Simulation summary

CoNi2Cu3Sn6 in R-3 | r²SCAN | E_f -0.05 eV atom⁻¹
PtNiAgAl3 in P4mm | AM05 | E_f -0.54 eV atom⁻¹
MgPb2S3 in P3m1 | HSE06 | E_f -0.77 eV atom⁻¹
TiNbRu2 in Cmcm | PET-OMat-S (machine-learned potential) | E_f -0.44 eV atom⁻¹
LuRh2PtB in P4/mmm | optB88-vdW (remark: doubtful: it includes the strain energy of another functional's geometry) | E_f -0.86 eV atom⁻¹
Cd4SnSiO8 in P2/m | LDA (remark: doubtful: it includes the strain energy of another functional's geometry) | E_f -1.81 eV atom⁻¹
AuPd2Zn in P4/mmm | HSE06 (remark: doubtful: it relaxed to a cell whose proportions differ from the given one's by over 8%) | E_f -0.46 eV atom⁻¹
TiTa2Si6 in C222 | HSE06 (remark: doubtful: it includes the strain energy of another functional's geometry) | E_f -0.57 eV atom⁻¹
Zn6Te5S in Cm | r²SCAN+D3(BJ) | E_f -0.48 eV atom⁻¹
SnGe3 in R-3m | r²SCAN+rVV10 | E_f 0.05 eV atom⁻¹
ScIn2AuO6 in P-1 | r²SCAN | E_f -1.89 eV atom⁻¹
Ba2SeTe in P4/mmm | vdW-DF2 | E_f -2.04 eV atom⁻¹
BaMgCu2P2 in P-3m1 | r²SCAN+SOC (remark: doubtful: it includes the strain energy of another functional's geometry) | E_f -0.70 eV atom⁻¹
Y3Ru2Cd in P4/mmm | HSE06 (remark: doubtful: it includes the strain energy of another functional's geometry) | E_f -0.47 eV atom⁻¹
Cu2MgSiS4 in I-42m | LDA | E_f -0.84 eV atom⁻¹
YCuMg5 in P4/mmm | r²SCAN-L | E_f -0.05 eV atom⁻¹